First-principles data

| Crystal | Symmetry | Case | Theory | Remark | Surface formation energy [J/m²] |
|---|---|---|---|---|---|
| LiCuPb | P63/mmc | (11-20) surface, 4.7 Å film | DFT-r2SCAN | doubtful: it includes the strain energy of another functional's geometry | 0.7 |
| intermetallic PdAuSn₈ | C222 | (010) surface, film thickness 17.6 Å | PET-OMAD-S (machine-learned potential) | - | 0.4 |
| Si₉C | Imm2 | (100) surface, film thickness 3.7 Å | DFT-PBEsol | - | 1.1 |
| β-SrSi₂ | I4₁/amd | (110) surface, film thickness 14.0 Å | MACE-MPA-0 (machine-learned potential) | - | 0.7 |